DFT results

alpha-quartz silica [P3221, trigonal], complex of Sn replacing Si and C replacing O (Sn_Si–C_O), charge +1, spin 1/2, about C1 symmetry, nucleus: O with 2 Si at 1.62 Å, 3.04 Å from the atom with the most spin
functional: PBEsol on HSE06 geometries
remark: this charge is never the stable one
isotropic ¹⁷O hyperfine constant A_iso: -11.3 MHz
uniaxial hyperfine constant b of the oxygen-17 nucleus (A∥ = a + 2b): -1.18 MHz
¹⁷O nuclear quadrupole coupling e²Qq/h: -5.83 MHz
Voronoi spin population of the atom: 0.008 electrons

P21/c ZrO2 with 3.12% of the cations replaced by In and 3.12% by Nb, no applied stress, one SQS realization with cell contents Zr30InNbO64
functional: DFT (LDA)
remark: not checked against measurements
total energy relative to the ferroelectric orthorhombic phase (Pca21): -36.8 meV per formula unit

an isolated pair of neutral Fe and Br atoms, lowest electronic state found, spin-unrestricted
functional: scalar-relativistic r2SCAN
net number of unpaired electrons at 0.25 Å: 1
net number of unpaired electrons at 0.3 Å: 1
net number of unpaired electrons at 0.35 Å: 3
net number of unpaired electrons at 0.4 Å: 3
net number of unpaired electrons at 0.45 Å: 3
net number of unpaired electrons at 0.5 Å: 3

tetragonal (P42/nmc) Hf0.5Zr0.5O2 with Mg on 9.38% of the cation sites and compensating vacancies on 4.69% of the O sites, stress-free, one quasi-random Zr15Hf14Mg3O61 cell
functional: DFT-HSE06
remark: the same calculation in r2SCAN+rVV10 missed its lab check
mean static k value at fixed strain: 36.0
lowest principal clamped static permittivity ε^S: 20.2
intermediate principal static dielectric constant at constant strain: 35.6
largest eigenvalue of the static dielectric tensor at fixed strain: 52.1

gas-phase dissociative electron attachment e⁻ + n-Si4H10 → SiH3SiH2SiH2SiH2⁻ + H, parent molecule: tetrasilane
functional: ωB97M-V//ωB97X-D3(BJ)
remark: not checked against measurements
0 K thermochemical limit for the reaction: 1.61 eV

InGaZnO4 [P2/m], F on O's site next to Li on Zn's site, Ga and Zn ordered in rows, charge +2, spin 1, on the O site with 3 In and 1 Zn at a mean 2.12 Å, about C1 symmetry, nucleus: Ga with 5 O at 1.85 to 2.09 Å, 1.97 Å from the atom with the most spin, mean of 2 alike
functional: r2SCAN on HSE06 geometries
⁶⁹Ga quadrupole coupling constant: 17.8 MHz
Voronoi spin population of the atom: -0.009 electrons

clean InN(11-20) surface, reaction Zn (adatom) + In (top layer) → Zn (top layer) + In (adatom) (incorporation of an adatom), lateral cell area of 1.40 nm²
functional: r2SCAN+rVV10
remark: not checked against measurements
ΔE of incorporation (negative = energetically favorable): -0.43 eV

3C-silicon carbide, F replacing C (F_C), 3C polytype, charge +2, spin 1/2, about C3v symmetry, nucleus: C with 4 Si at 1.87 to 1.89 Å, 4.53 Å from the atom with the most spin, mean of 3 alike
functional: DD-PBE0 on HSE06 geometries
remark: probably depends on the cell's size
isotropic ¹³C hyperfine coupling constant: 16.2 MHz
axial component b of the carbon-13 hyperfine tensor (A∥ = a + 2b): 0.24 MHz
Voronoi spin population of the atom: 0.005 electrons